DFT results

ωB97X-D3(BJ) gives gaseous ZnEt2(thf) (name: diethyl(tetrahydrofuran)zinc) a zero-point vibrational energy of 6.781 eV.
ωB97X-D3(BJ) predicts that gaseous YCl2⁻ (singlet, anion of: yttrium dichloride) has a zero-point vibrational energy of 0.038 eV.
ωB97X-D3(BJ) gives gaseous W(NtBu)(NMe2) (name: (tert-butylimido)(dimethylamido)tungsten) (remark: a ground state's spin is unsure) a zero-point vibrational energy of 5.679 eV.
ωB97X-D3(BJ) predicts that gaseous InMeEt⁻ (singlet, anion of: ethyl(methyl)indium) has a zero-point vibrational energy of 2.617 eV.
ωB97X-D3(BJ) predicts that gaseous ZnCl(OtBu) (name: (tert-butoxo)chlorozinc) has a zero-point vibrational energy of 3.462 eV.
ωB97X-D3(BJ) gives gaseous AlH(OH)2⁻ (doublet, anion of: hydridodihydroxoaluminium) (remark: the ion is at best metastable) a zero-point vibrational energy of 0.878 eV, a lowest harmonic vibrational wavenumber of 128 cm^-1 and a highest harmonic vibrational frequency of 3930 cm^-1.
ωB97X-D3(BJ) gives gaseous ZnMe(OiPr) (name: isopropoxo(methyl)zinc) a zero-point vibrational energy of 3.643 eV.
ωB97X-D3(BJ) gives gaseous Fe(CO)4(NH3) (name: amminetetracarbonyliron) a zero-point vibrational energy of 1.999 eV.
ωB97X-D3(BJ) gives gaseous InH2(NEt2) (name: (diethylamido)dihydridoindium) a zero-point vibrational energy of 4.131 eV.
ωB97X-D3(BJ) gives gaseous MoCpCl(CO)2⁺ (doublet, cation of: dicarbonylchloro(cyclopentadienyl)molybdenum) a zero-point vibrational energy of 2.818 eV.
ωB97X-D3(BJ) gives gaseous Ru(CO)3(N2)⁺ (doublet, cation of: tricarbonyl(dinitrogen)ruthenium) a zero-point vibrational energy of 0.908 eV.
ωB97X-D3(BJ) gives gaseous Zr(O)H (name: hydridooxozirconium) a zero-point vibrational energy of 0.197 eV.
ωB97X-D3(BJ) predicts that gaseous AsH2(OtBu)⁻ (doublet, anion of: (tert-butoxy)arsine) (remark: the ion is at best metastable) has a zero-point vibrational energy of 3.748 eV.
ωB97X-D3(BJ) predicts that gaseous RuH(PF3) (name: hydrido(trifluorophosphine)ruthenium) has a zero-point vibrational energy of 0.476 eV, a lowest harmonic vibrational wavenumber of 182 cm^-1 and a highest harmonic vibrational frequency of 2144 cm^-1.
ωB97X-D3(BJ) gives gaseous WCp(CO) (name: carbonyl(cyclopentadienyl)tungsten) (remark: a ground state's spin is unsure) a zero-point vibrational energy of 2.514 eV.
ωB97X-D3(BJ) gives gaseous GaFI⁻ (singlet, anion of: fluoroiodogallium) a zero-point vibrational energy of 0.049 eV.
ωB97X-D3(BJ) gives gaseous AlMe2(tBu)⁻ (doublet, anion of: (tert-butyl)dimethylaluminium) (remark: the ion is at best metastable) a zero-point vibrational energy of 5.181 eV.
ωB97X-D3(BJ) predicts that gaseous PtH2⁺ (doublet, cation of: platinum dihydride) has a zero-point vibrational energy of 0.354 eV.
ωB97X-D3(BJ) predicts that gaseous [(LiI)2]⁻ (doublet, rearranged, anion of: lithium iodide dimer) has a zero-point vibrational energy of 0.079 eV.
ωB97X-D3(BJ) gives gaseous RhF(OH)⁺ (triplet, cation of: fluoro(hydroxo)rhodium) a zero-point vibrational energy of 0.392 eV.
ωB97X-D3(BJ) predicts that gaseous AlMe2(OH2) (name: aquadimethylaluminium) has a zero-point vibrational energy of 2.603 eV.
ωB97X-D3(BJ) gives gaseous GeCl3(NEtMe)⁺ (doublet, cation of: trichloro(ethylmethylamino)germane) (remark: the ion is at best metastable) a zero-point vibrational energy of 3.135 eV.
ωB97X-D3(BJ) gives gaseous V(NMe2)2⁺ (triplet, cation of: bis(dimethylamido)vanadium) a zero-point vibrational energy of 4.475 eV.
ωB97X-D3(BJ) predicts that gaseous SiH2(tBu)⁻ (singlet, anion of: (tert-butyl)dihydridosilicon) has a zero-point vibrational energy of 3.683 eV.
ωB97X-D3(BJ) gives gaseous CaBr2⁻ (doublet, anion of: calcium dibromide) a zero-point vibrational energy of 0.034 eV.
ωB97X-D3(BJ) gives gaseous MnH(CO) (name: carbonylhydridomanganese) a zero-point vibrational energy of 0.334 eV, a lowest harmonic vibrational wavenumber of 216 cm^-1 and a highest harmonic vibrational frequency of 2062 cm^-1.
ωB97X-D3(BJ) gives gaseous SnH(NMe2)⁻ (doublet, anion of: (dimethylamido)hydridotin) a zero-point vibrational energy of 2.330 eV.
ωB97X-D3(BJ) predicts that gaseous PtO (name: platinum monoxide) has a zero-point vibrational energy of 0.054 eV and a harmonic frequency ωe of 874 cm^-1.
ωB97X-D3(BJ) predicts that gaseous C7F8 (name: octafluorotoluene) has a zero-point vibrational energy of 1.788 eV.
ωB97X-D3(BJ) gives gaseous MoH4 (name: molybdenum tetrahydride) a zero-point vibrational energy of 0.676 eV, a lowest harmonic vibrational wavenumber of 545 cm^-1 and a highest harmonic vibrational frequency of 1998 cm^-1.
ωB97X-D3(BJ) gives gaseous Al(NH2)3⁺ (doublet, cation of: triamidoaluminium) a zero-point vibrational energy of 2.071 eV.
ωB97X-D3(BJ) predicts that gaseous SiClI2 (name: chlorodiiodosilyl radical) has a zero-point vibrational energy of 0.105 eV.